BEEF-vdW predicts that LiCuH (space group P4/mmm) has a ΔH<sub>f</sub> of 0.1 eV/atom.

r2SCAN+D4 gives ordered Zn<sub>0.5</sub>Cd<sub>1.5</sub>InPN<sub>4</sub> (space group P1) (remark: doubtful: it includes the strain energy of another functional's geometry) a ΔH<sub>f</sub> of -0.3 eV/atom.

r2SCAN gives ordered Mg<sub>0.5</sub>Cd<sub>0.5</sub>GeP<sub>2</sub> (space group I-4) a ΔH<sub>f</sub> of -0.3 eV/atom.

PBEsol gives Cr<sub>2</sub>Ru<sub>3</sub>Ir<sub>3</sub> (space group Fmmm) a ΔH<sub>f</sub> of -0.1 eV/atom.

SevenNet-l3i5 (machine-learned potential) predicts that CuZnGe (space group F-43m) has a ΔH<sub>f</sub> of 0.0 eV/atom.

PBEsol predicts that Pd5AgTe (space group P4/mmm) has a ΔH<sub>f</sub> of -0.2 eV/atom.

r2SCAN+D3(BJ)-ATM gives ordered Sr<sub>0.75</sub>Ca<sub>0.25</sub>RhSn (space group I4mm) a ΔH<sub>f</sub> of -0.7 eV/atom.

PET-OMat-S (machine-learned potential) predicts that WRuCoPd (space group Pmmm) has a ΔH<sub>f</sub> of 0.0 eV/atom.

r2SCAN+rVV10 gives In3P2Sb (space group I-4m2) a ΔH<sub>f</sub> of -0.3 eV/atom.

PBEsol gives ordered In<sub>0.75</sub>Ga<sub>0.25</sub>Sb (space group P-43m) a ΔH<sub>f</sub> of -0.1 eV/atom.

PET-OMat-S (machine-learned potential) predicts that CdMg<sub>2</sub>S<sub>2</sub>Se (space group Imm2) has a ΔH<sub>f</sub> of -1.1 eV/atom.

N12 gives Ag<sub>2</sub>ZnHfTe<sub>4</sub> (space group I-4) a ΔH<sub>f</sub> of -0.3 eV/atom.

r2SCAN predicts that Sr2PdSn3 (space group Cm) has a ΔH<sub>f</sub> of -0.7 eV/atom.

WC gives HfTaTi<sub>2</sub>N<sub>2</sub> (space group Pm) (remark: doubtful: it includes the strain energy of another functional's geometry) a ΔH<sub>f</sub> of -1.3 eV/atom.

MACE-MPA-0+D3(BJ) (machine-learned potential) gives CsCl<sub>3</sub> (space group R-3m) a ΔH<sub>f</sub> of -1.2 eV/atom.

HSE06 gives MoCdInF6 (space group P312) a ΔH<sub>f</sub> of -2.3 eV/atom.